{"formula": "Al1 Cs3 O3 (110)", "sg": "P21/c", "case": "Cs (out of CsO) termination above O, Cs (out of CsO), O, Cs, Al and 2 O and, on the other side, Cs termination above Cs, O (out of CsO), CsO, Cs, AlO, O, AlO, Cs, O (out of CsO) and CsO", "xc": "r²SCAN", "mean surface energy γ [J/m2]": 0.25, "half the trace of the mean surface stress tensor (tensile positive) [N/m]": 0.2}
{"formula": "Co7 W1 (10-10)", "sg": "P-6m2", "case": "2 Co termination above WCo and, on the other side, 2 Co termination above 2 Co and WCo", "xc": "r²SCAN", "mean surface energy γ [J/m2]": 2.44, "half the trace of the mean surface stress tensor (tensile positive) [N/m]": 1.9}